Computed values

[DFT (PBEsol)] Ba3P2O8 (R-3m): calculated band gap = 5.2 eV
[DFT (r2SCAN)] Heusler MnNi2Sb (Fm-3m): density of states within about 0.2 eV of the Fermi energy = 0.492 states/eV per atom, mean Fermi velocity ⟨v_F⟩ = 4.883 10⁵ m/s, spin polarisation in the vicinity of the Fermi level = -14.70 %, Hill shear modulus = 29.22 GPa, aggregate Young's modulus Y (VRH) = 82.27 GPa, C11 = 154.1 GPa
[DFT (PBEsol)] Ge3Si3N8 (P31c): conduction-band effective mass = 0.37 m₀
[PBE+D3(BJ)] beta-InSe (P63/mmc): Hill shear modulus = 14.11 GPa, aggregate Young's modulus Y (VRH) = 36.00 GPa, energy per atom referenced to the R3m structure = 1.94 meV/atom, Poisson's ratio (Voigt–Reuss–Hill average) = 0.276
[DFT (LDA)] BeAl (P-6m2), 12 GPa: volume = 11 A^3/atom
[DFT (r2SCAN)] WO3 (Cmcm), +2.4% uniaxial strain along [001]: cell length a = 5.429 Å, lattice constant b = 5.460 Å, unit-cell parameter c = 7.660 Å, density = 6.782 g/cm^3, average nearest-neighbour interatomic distance = 1.827 Å, minimum first-shell distance around W = 1.793 Å; vs expt.: unstrained WO3 (P21/c): density = 7.16 g/cm³ (specific gravity)
[RPBE] Y2V2AlSb (Amm2) (remark: not the ground state): density of states within about 0.2 eV of the Fermi energy = 0.837 states/eV per atom, spin polarisation in the vicinity of the Fermi level = -2.95 %, largest local magnetic moment (spin contribution) = 1.799 μ_B
[DFT (PBEsol)] B2 TiAl (Pm-3m) (remark: doubtful: it includes the strain energy of another functional's geometry): E − E(CuPt-type) = -82.95 meV/atom
[DFT (LDA)] YIn2AlN4 (P2/m) (remark: doubtful): ⟨ε_∞⟩ = 8.974, static refractive index n(0) averaged over directions = 2.996
[PET-OMat-S+D3(BJ) (machine-learned potential)] ZnHgI4 (P-4m2): C44 = 8.31 GPa
[DFT (r2SCAN)] tetragonal BaTiO3 (P4mm), -1.2% uniaxial strain along [001]: calculated band gap = 2.1 eV; vs expt.: unstrained BaTiO3 (P4mm): band gap = 3.3 eV
[DFT (PBEsol)] BaSrHf2O6 (Fm-3m): volume = 14 A^3/atom